DFT results

| crystal | system | method | remark | ΔE_sol per Ga, β-Ga2O3 → m-ZrO2 [eV per Ga] | Δ(E_vac,near − E_vac,far) on doping (faces near to and far from the dopants) [eV] |
|---|---|---|---|---|---|
| a free-standing (101) film of 6 cation layers cut from tetragonal (P42/nmc) ZrO2 | indexed on a 3.6 × 3.6 × 5.2 Å cell, bare, doped with 2 Ga for Zr and 1 O vacancy per 45 Å² cell, dopants in the outermost cation layer | r2SCAN+rVV10 | not checked against measurements | 0.396 | 0.14 |